Computed values

| crystal | space group | functional | unscreened plasma energy of the conduction electrons [eV] | lowest principal unscreened plasma frequency [eV] | lowest volume plasmon energy Ep [eV] | total solar absorptance of an opaque surface [%] | visible light transmittance of a 10 nm film [%] | width of the photon-energy range with hyperbolic dispersion [eV] |
|---|---|---|---|---|---|---|---|---|
| Li2CuAl2 | R-3m | DFT (r2SCAN) | 6.51 | 5.94 | 14.47 | 41 | 16 | 0.00 |